Compound, Symmetry, Method, Calculated lowest direct bandgap [eV], Calculated band gap with SOC [eV], Calculated min. direct gap (incl. SOC) [eV]
Rb₇O₂I₃, "Cmmm, #65", HSE06, 1.92, 1.92, 1.92